Simulation summary

free-standing wurtzite (P6_3mc) AlN(0001) slab with 7 cation layers, 2×2 cell, with 3 × (OH⁻ added on the positive face and H⁺ added on the negative face) per 33 Å² cell
functional: r²SCAN+rVV10
remark: not checked against measurements
surface energy per unit area (mean of both faces, relative to the crystal and free H2O at 0 K): -0.04 J/m²
total energy referenced to the bulk P63mc wurtzite crystal and isolated H$_{2}$O molecules (T = 0 K): -5.4 meV per cation
formation energy per pair of surface charges from the clean film and H$_{2}$O (negative when energetically favoured): -5.670 eV

wurtzite Al0.67Sc0.33N with La on 12.5% of the cation sites, stress-free, one quasi-random Al26Sc16La6N48 cell, single domain
functional: GGA-PBEsol
remark: the same calculation in r2SCAN+rVV10 missed its lab check
33 component of the piezoelectric strain tensor d: 25.2 pm/V
31 component of the piezoelectric strain tensor d: -10.3 pm/V
15 component of the piezoelectric strain tensor d: -5.6 pm/V
effective piezoelectric coefficient d33,f of a clamped film along c: 12.57 pm/V

Ta5 cluster on Mo(110), unreacted with the surface
functional: GGA-PBEsol
remark: the same calculation in r2SCAN+rVV10 missed its lab check
energy of the heaped or upright form less the flat-lying form: 1.50 eV

amorphous Si3N4 with 4.3 NH2 and 4.3 NH per nm², reaction N-H* + SiCl4 → N-SiCl3* + HCl, 1.16 nm² cell, gas at 10 Pa
functional: transition-state theory on r²SCAN+rVV10
remark: not checked against measurements; its edge-sharing tetrahedra may be unusually reactive; one patch of a glass that a learned potential made; the adsorbed by-product has given its proton to another atom; the slab has a lower form
activation energy from the local Arrhenius slope for gaseous product desorption at 250 °C: 1.17 eV
log10 of the pre-exponential of the product desorption step in s⁻¹ at 250 °C: 16.2
log10 of the desorption rate constant of the gaseous product in s⁻¹ at 250 °C: 5.0